Compound  Space group  Functional  Remark  Result
Br4 Li1 Ru1  I-4  SCAN+rVV10  doubtful  directional harmonic mean hole mass ⟨1/mh*⟩⁻¹ 2.792 m0
Mg4NiTl  I422  hybrid DFT (HSE06)  -  bulk modulus K 54 GPa